DFT results

## MgO [Fm-3m], Pb on Mg's site, net spin 1 μB at charge +1 and 0 μB at charge 0
DD-r²SCAN results
mass-weighted displacement ΔQ between the charge states (+1/0): 1.08 amu^½ Å
largest displacement of an atom between the charge states (+1/0): 0.09 Å